Computed values

We ran HSE06 (partly with r2SCAN force constants) + T-matrix and Boltzmann transport on Cd substituting for Zn in zinc(II) oxide (ZnO) (defect conc. 1E20/cm³, charge 0) (remark: the same calculation in r2SCAN missed its lab check) and found that its mean phonon scattering rate at 1.5 THz due solely to defect-induced IFC changes is 0.86 ns⁻¹, its mean phonon scattering rate at 2 THz due solely to defect-induced IFC changes is 3.7 ns⁻¹, its mean phonon scattering rate at 3 THz due solely to defect-induced IFC changes is 33 ns⁻¹ and its mean phonon scattering rate at 4 THz due solely to defect-induced IFC changes is 16 ns⁻¹.
When F substituting for As in aluminum arsenide (AlAs) (1×10²⁰ cm⁻³ defects in the +2 charge state, F displaced from the lattice site on relaxation, without phonon–carrier scattering) is calculated with r2SCAN + T-matrix and Boltzmann transport (remark: this method missed its lab check on dopants that give free carriers; the defect's scattering is probably a little low), the mean phonon scattering rate at 0.5 THz due solely to defect-induced IFC changes is 0.079 ns⁻¹, the mean phonon scattering rate at 1 THz due solely to defect-induced IFC changes is 1.6 ns⁻¹, the mean phonon scattering rate at 1.5 THz due solely to defect-induced IFC changes is 14 ns⁻¹, the mean phonon scattering rate at 2 THz due solely to defect-induced IFC changes is 120 ns⁻¹, the mean phonon scattering rate at 3 THz due solely to defect-induced IFC changes is 100 ns⁻¹ and the mean phonon scattering rate at 4 THz due solely to defect-induced IFC changes is 110 ns⁻¹.
We ran PBEsol (partly with r2SCAN force constants) + T-matrix and Boltzmann transport on W on B's site in BN (space group F-43m) (neutral, 1 unpaired electron, 1e20 defects/cm³) (remark: the same calculation in r2SCAN missed its lab check; leaves out scattering by the defect's spin or reorientation; from a small supercell, whose images affect the defect strongly; the force constants are rough; sensitive to a small gap between the defect's levels) and found that its mean phonon scattering rate at 3 THz due solely to defect-induced IFC changes is 0.56 ns⁻¹, its mean phonon scattering rate at 4 THz due solely to defect-induced IFC changes is 2.0 ns⁻¹, its mean phonon scattering rate at 6 THz due solely to defect-induced IFC changes is 17 ns⁻¹, its mean phonon scattering rate at 8 THz due solely to defect-induced IFC changes is 140 ns⁻¹, its mean phonon scattering rate at 12 THz due solely to defect-induced IFC changes is 200 ns⁻¹ and its mean phonon scattering rate at 16 THz due solely to defect-induced IFC changes is 160 ns⁻¹.
When B on Si's site in β-Si3N4 (space group P63/m) (charge -1, no free-carrier scattering, 1e20 defects/cm³) is calculated with r2SCAN + T-matrix and Boltzmann transport (remark: this method missed its lab check on dopants that give free carriers; the defect's scattering is probably a little low; this method makes the pure crystal's conductivity far too high), the mean phonon scattering rate at 2 THz due solely to defect-induced IFC changes is 0.041 ns⁻¹, the mean phonon scattering rate at 3 THz due solely to defect-induced IFC changes is 0.38 ns⁻¹, the mean phonon scattering rate at 4 THz due solely to defect-induced IFC changes is 0.67 ns⁻¹, the mean phonon scattering rate at 6 THz due solely to defect-induced IFC changes is 4.3 ns⁻¹, the mean phonon scattering rate at 8 THz due solely to defect-induced IFC changes is 19 ns⁻¹ and the mean phonon scattering rate at 12 THz due solely to defect-induced IFC changes is 43 ns⁻¹.
When Mo on C's site in 4H-SiC (space group P63mc) (4H polytype, hexagonal (h) C site, charge +2, Mo relaxed off the site, like an interstitial beside a vacancy, no free-carrier scattering, 1e20 defects/cm³) is calculated with r2SCAN + T-matrix and Boltzmann transport (remark: this method missed its lab check on dopants that give free carriers; the defect's scattering is probably a little low), the mean phonon scattering rate at 2 THz due solely to defect-induced IFC changes is 0.72 ns⁻¹, the mean phonon scattering rate at 3 THz due solely to defect-induced IFC changes is 4.9 ns⁻¹, the mean phonon scattering rate at 4 THz due solely to defect-induced IFC changes is 36 ns⁻¹, the mean phonon scattering rate at 6 THz due solely to defect-induced IFC changes is 94 ns⁻¹, the mean phonon scattering rate at 8 THz due solely to defect-induced IFC changes is 180 ns⁻¹ and the mean phonon scattering rate at 12 THz due solely to defect-induced IFC changes is 190 ns⁻¹.
When Au substituting for In in indium(III) phosphide (InP) (neutral defect with 2 unpaired electrons, concentration 1 × 10²⁰ cm⁻³) is calculated with r2SCAN + T-matrix and Boltzmann transport (remark: this method missed its lab check; leaves out scattering by the defect's spin or reorientation; sensitive to a small gap between the defect's levels), the mean phonon scattering rate at 0.5 THz due solely to defect-induced IFC changes is 4.1 ns⁻¹, the mean phonon scattering rate at 1 THz due solely to defect-induced IFC changes is 360 ns⁻¹, the mean phonon scattering rate at 1.5 THz due solely to defect-induced IFC changes is 63 ns⁻¹, the mean phonon scattering rate at 2 THz due solely to defect-induced IFC changes is 57 ns⁻¹ and the mean phonon scattering rate at 3 THz due solely to defect-induced IFC changes is 33 ns⁻¹.
When an Al interstitial in zinc-blende boron phosphide (q = +3, n_def = 1 × 10²⁰ cm⁻³, no scattering by free carriers) is calculated with r2SCAN + T-matrix and Boltzmann transport (remark: this method missed its lab check on dopants that give free carriers), the mean phonon scattering rate at 1.5 THz due solely to defect-induced IFC changes is 0.017 ns⁻¹, the mean phonon scattering rate at 2 THz due solely to defect-induced IFC changes is 0.054 ns⁻¹, the mean phonon scattering rate at 3 THz due solely to defect-induced IFC changes is 0.29 ns⁻¹, the mean phonon scattering rate at 4 THz due solely to defect-induced IFC changes is 1.1 ns⁻¹, the mean phonon scattering rate at 6 THz due solely to defect-induced IFC changes is 8.9 ns⁻¹ and the mean phonon scattering rate at 8 THz due solely to defect-induced IFC changes is 59 ns⁻¹.
When Co on a lattice site in silicon (Si) (1 × 10²⁰ cm⁻³ neutral defects, each with 1 unpaired spin) is calculated with r2SCAN + T-matrix and Boltzmann transport (remark: this method missed its lab check; leaves out scattering by the defect's spin or reorientation; rough, as its electronic state depends on the k-points), the mean phonon scattering rate at 1 THz due solely to defect-induced IFC changes is 8.8 ns⁻¹, the mean phonon scattering rate at 1.5 THz due solely to defect-induced IFC changes is 200 ns⁻¹, the mean phonon scattering rate at 2 THz due solely to defect-induced IFC changes is 620 ns⁻¹, the mean phonon scattering rate at 3 THz due solely to defect-induced IFC changes is 79 ns⁻¹, the mean phonon scattering rate at 4 THz due solely to defect-induced IFC changes is 97 ns⁻¹ and the mean phonon scattering rate at 6 THz due solely to defect-induced IFC changes is 100 ns⁻¹.
We ran r2SCAN + T-matrix and Boltzmann transport on Pt on a lattice site in cubic carbon (C) (space group Fd3̄m) (q = +2, n_def = 1 × 10²⁰ cm⁻³, no scattering by free carriers) (remark: this method missed its lab check on dopants that give free carriers) and found that its mean phonon scattering rate at 4 THz due solely to defect-induced IFC changes is 0.15 ns⁻¹, its mean phonon scattering rate at 6 THz due solely to defect-induced IFC changes is 0.82 ns⁻¹, its mean phonon scattering rate at 8 THz due solely to defect-induced IFC changes is 2.9 ns⁻¹, its mean phonon scattering rate at 12 THz due solely to defect-induced IFC changes is 33 ns⁻¹, its mean phonon scattering rate at 16 THz due solely to defect-induced IFC changes is 170 ns⁻¹ and its mean phonon scattering rate at 24 THz due solely to defect-induced IFC changes is 98 ns⁻¹.
We ran PBEsol (partly with r2SCAN force constants) + T-matrix and Boltzmann transport on Pd substituting for Ge in zinc-blende GeSi (space group F4̄3m) (ordered structure, neutral charge state, defect concentration 1×10²⁰ cm⁻³) (remark: the same calculation in r2SCAN missed its lab check; rough, as its electronic state depends on the k-points; the real, disordered material conducts heat much less well; the force constants are rough) and found that its mean phonon scattering rate at 0.5 THz due solely to defect-induced IFC changes is 1.0 ns⁻¹, its mean phonon scattering rate at 1 THz due solely to defect-induced IFC changes is 150 ns⁻¹, its mean phonon scattering rate at 1.5 THz due solely to defect-induced IFC changes is 71 ns⁻¹, its mean phonon scattering rate at 2 THz due solely to defect-induced IFC changes is 91 ns⁻¹, its mean phonon scattering rate at 3 THz due solely to defect-induced IFC changes is 89 ns⁻¹ and its mean phonon scattering rate at 4 THz due solely to defect-induced IFC changes is 69 ns⁻¹.
When H substituting for N in aluminum nitride (AlN) (charge state -2, off-site H (interstitial–vacancy-like), free-carrier scattering neglected, defect concentration 1×10²⁰ cm⁻³) is calculated with r2SCAN + T-matrix and Boltzmann transport (remark: this method missed its lab check on dopants that give free carriers; the defect's scattering is probably a little low; its structure depends on the supercell's size), the mean phonon scattering rate at 2 THz due solely to defect-induced IFC changes is 0.98 ns⁻¹, the mean phonon scattering rate at 3 THz due solely to defect-induced IFC changes is 8.9 ns⁻¹, the mean phonon scattering rate at 4 THz due solely to defect-induced IFC changes is 100 ns⁻¹, the mean phonon scattering rate at 6 THz due solely to defect-induced IFC changes is 120 ns⁻¹, the mean phonon scattering rate at 8 THz due solely to defect-induced IFC changes is 120 ns⁻¹ and the mean phonon scattering rate at 12 THz due solely to defect-induced IFC changes is 170 ns⁻¹.
We ran PBEsol (partly with r2SCAN force constants) + T-matrix and Boltzmann transport on Si substituting for P in zinc-blende aluminium phosphide (space group F4̄3m) (q = -1, n_def = 1 × 10²⁰ cm⁻³, no scattering by free carriers) (remark: the same calculation in r2SCAN missed its lab check on dopants that give free carriers; the defect's scattering is probably a little low; the change in the bonds probably reaches beyond the atoms calculated) and found that its mean phonon scattering rate at 1 THz due solely to defect-induced IFC changes is 0.025 ns⁻¹, its mean phonon scattering rate at 1.5 THz due solely to defect-induced IFC changes is 0.14 ns⁻¹, its mean phonon scattering rate at 2 THz due solely to defect-induced IFC changes is 0.56 ns⁻¹, its mean phonon scattering rate at 3 THz due solely to defect-induced IFC changes is 15 ns⁻¹, its mean phonon scattering rate at 4 THz due solely to defect-induced IFC changes is 52 ns⁻¹ and its mean phonon scattering rate at 6 THz due solely to defect-induced IFC changes is 36 ns⁻¹.